First-principles data

According to r2SCAN, Y2MoO6 [C2/c] has a bulk modulus of 126 GPa.
According to r²SCAN+D4, monoclinic TaS5 [#11] has a bulk modulus of 31 GPa.
According to r2SCAN, orthorhombic Ti3SiB5 [#63] has a bulk modulus of 233 GPa.
At the r2SCAN level, Hf2ZrTi2Os5Ir5Al5 [I-4m2] shows a bulk modulus of 247 GPa.